1. Pd3TeS3Se2 (Cm, No. 8): r²SCAN+D3(BJ) density of states within about 0.2 eV of the Fermi level 0.375 states/eV per atom